First-principles data

We ran r2SCAN meta-GGA on TlEuCu2O4 (P2/m) and found that its ρ is 7.12 g cm⁻³, its E_compound − E_competing phases is 99 meV atom⁻¹, its cohesive energy Ec is 4.32 eV/atom and its density of states at the Fermi level is 0.11 per eV per atom.

We ran r2SCAN meta-GGA on BaZrBi (I4/mmm) and found that its ρ is 6.36 g cm⁻³, its E_compound − E_competing phases is 176 meV atom⁻¹, its cohesive energy Ec is 3.96 eV/atom and its density of states at the Fermi level is 0.82 per eV per atom.

When LuCoSi2 (Cmcm) is calculated with r2SCAN meta-GGA, the ρ is 8.03 g cm⁻³, the E_compound − E_competing phases is 58 meV atom⁻¹, the cohesive energy Ec is 5.26 eV/atom and the density of states at the Fermi level is 0.29 per eV per atom.

Measurements on CsSrI3 (Cmcm) find a density of 4.25 g/cm³ (single crystal, Eu-doped). We ran r2SCAN+rVV10 on CsSrI3 (Cmcm) and found that its ρ is 4.29 g cm⁻³, its E_compound − E_competing phases is 0 meV atom⁻¹ and its cohesive energy Ec is 3.33 eV/atom.

When Tc3Ge (Pm-3m) (no spin) is calculated with r2SCAN meta-GGA, the ρ is 10.70 g cm⁻³, the cohesive energy Ec is 5.42 eV/atom and the density of states at the Fermi level is 1.069 per eV per atom.

When TiIn (P4/mmm) is calculated with r2SCAN meta-GGA, the ρ is 7.13 g cm⁻³ and the density of states at the Fermi level is 0.69 per eV per atom.

We ran r2SCAN+rVV10 on AgHgSbSeS2 (Cmc21) and found that its ρ is 6.40 g cm⁻³ and its cohesive energy Ec is 2.78 eV/atom.

When Ir6Ga2B (Fm-3m) is calculated with DFT (PBE), the ρ is 17.18 g cm⁻³, the E_compound − E_competing phases is 59 meV atom⁻¹, the cohesive energy Ec is 6.32 eV/atom and the density of states at the Fermi level is 0.67 per eV per atom.

We ran r2SCAN+rVV10 on Cs2CuNbSe4 (Fddd) and found that its ρ is 4.68 g cm⁻³, its E_compound − E_competing phases is -11 meV atom⁻¹ and its cohesive energy Ec is 4.06 eV/atom.

We ran r2SCAN meta-GGA on Sc3In3TeO12 (R3) and found that its ρ is 5.89 g cm⁻³, its E_compound − E_competing phases is 22 meV atom⁻¹ and its cohesive energy Ec is 5.43 eV/atom.

We ran r2SCAN+rVV10 on SrAcNI2 (C2/m) and found that its ρ is 5.75 g cm⁻³, its E_compound − E_competing phases is 11 meV atom⁻¹ and its cohesive energy Ec is 4.39 eV/atom.

When YTOS (I4/mmm) is calculated with r2SCAN meta-GGA, the ρ is 4.25 g cm⁻³, the E_compound − E_competing phases is -34 meV atom⁻¹ and the cohesive energy Ec is 6.63 eV/atom.

We ran r2SCAN meta-GGA on Y3Ni2CuAl3 (P-62m) and found that its ρ is 5.33 g cm⁻³, its E_compound − E_competing phases is 18 meV atom⁻¹, its cohesive energy Ec is 4.58 eV/atom and its density of states at the Fermi level is 0.61 per eV per atom.

When RbAg2NbS4 (P-1) is calculated with r2SCAN meta-GGA, the ρ is 4.04 g cm⁻³, the E_compound − E_competing phases is 18 meV atom⁻¹ and the cohesive energy Ec is 3.96 eV/atom.

When KMg2Si2 (I4/mmm) is calculated with DFT (PBE), the ρ is 2.02 g cm⁻³, the E_compound − E_competing phases is 61 meV atom⁻¹, the cohesive energy Ec is 2.66 eV/atom and the density of states at the Fermi level is 0.31 per eV per atom.

As measured, BaFe2O4 (hexagonal, P63/mmc) has a density of 4.78 g/cm³ (298 K, X-ray). When barium monoferrite (Ima2) is calculated with r2SCAN+U, the ρ is 4.73 g cm⁻³ and the E_compound − E_competing phases is 7 meV atom⁻¹.

When CoFe3O6 (C2) is calculated with r2SCAN+U, the ρ is 4.96 g cm⁻³.

When NaAg(NO2)2 (II, Fdd2) is measured, the density is 3.26 g/cm³ (298 K). When silver sodium nitrite (Cm) is calculated with r2SCAN meta-GGA, the ρ is 3.39 g cm⁻³, the E_compound − E_competing phases is 148 meV atom⁻¹ and the cohesive energy Ec is 3.65 eV/atom.

When ScFe4Be8 (I4/mmm) is calculated with r2SCAN meta-GGA, the ρ is 4.12 g cm⁻³, the E_compound − E_competing phases is 244 meV atom⁻¹, the cohesive energy Ec is 4.06 eV/atom and the density of states at the Fermi level is 0.46 per eV per atom.

When (C2H8N)2(Br2)Br2 (P-1) is calculated with r2SCAN+D4, the ρ is 2.21 g cm⁻³ and the E_compound − E_competing phases is 94 meV atom⁻¹.

We ran DFT (PBE) on GdPt2 (Fd-3m) and found that its ρ is 15.77 g cm⁻³, its E_compound − E_competing phases is -44 meV atom⁻¹, its cohesive energy Ec is 6.01 eV/atom and its density of states at the Fermi level is 0.49 per eV per atom.

We ran r2SCAN+rVV10 on InTeF7 (P-1) and found that its ρ is 4.19 g cm⁻³, its E_compound − E_competing phases is 38 meV atom⁻¹ and its cohesive energy Ec is 3.75 eV/atom.

When ZnIn2I4 (P21) is calculated with r2SCAN+rVV10, the ρ is 4.99 g cm⁻³, the E_compound − E_competing phases is 18 meV atom⁻¹ and the cohesive energy Ec is 2.40 eV/atom.

We ran DFT (PBE) on SiBPO6 (Fdd2) and found that its ρ is 2.48 g cm⁻³, its E_compound − E_competing phases is 44 meV atom⁻¹ and its cohesive energy Ec is 6.08 eV/atom.

We ran r2SCAN meta-GGA on CrMn (P4/mmm) and found that its ρ is 6.30 g cm⁻³, its E_compound − E_competing phases is 12 meV atom⁻¹, its cohesive energy Ec is 3.35 eV/atom and its density of states at the Fermi level is 0.41 per eV per atom.

When AgTiF6 (C2) is calculated with r2SCAN meta-GGA, the ρ is 3.93 g cm⁻³ and the cohesive energy Ec is 4.32 eV/atom.

When Th3PaO8 (Cmmm) is calculated with r2SCAN meta-GGA, the ρ is 10.09 g cm⁻³, the E_compound − E_competing phases is 11 meV atom⁻¹ and the cohesive energy Ec is 8.00 eV/atom.

When potassium cuprate(III) (Cmcm) is calculated with r2SCAN+rVV10, the ρ is 3.34 g cm⁻³, the E_compound − E_competing phases is -66 meV atom⁻¹ and the cohesive energy Ec is 3.87 eV/atom.

When SrO3 (Aea2) is calculated with r2SCAN meta-GGA, the ρ is 3.95 g cm⁻³, the E_compound − E_competing phases is 67 meV atom⁻¹ and the cohesive energy Ec is 4.09 eV/atom.

We ran r2SCAN meta-GGA on Ba5Nb2O9(O2) (C2/m) and found that its ρ is 6.18 g cm⁻³ and its cohesive energy Ec is 5.97 eV/atom.

We ran r2SCAN+rVV10 on Tl2Hg2Se3S (P1) and found that its ρ is 7.70 g cm⁻³, its E_compound − E_competing phases is 35 meV atom⁻¹ and its cohesive energy Ec is 2.45 eV/atom.

We ran r2SCAN meta-GGA on NaLiCrO4 (Cmcm) and found that its ρ is 2.80 g cm⁻³, its E_compound − E_competing phases is 11 meV atom⁻¹ and its cohesive energy Ec is 4.59 eV/atom.